According to r2SCAN+D4, AlNbBr8 (space group Cmcm) has a computed energy gap of 1.8 eV. According to r2SCAN, URhPtGaGe (space group P4/nmm) has a computed energy gap of 0.0 eV. According to HSE06, Rb2CdCl4 (rubidium tetrachlorocadmate) (space group I4/mmm) has a computed energy gap of 4.6 eV. According to r2SCAN, CaMg4O5 (space group C2/m) has a computed energy gap of 5.2 eV.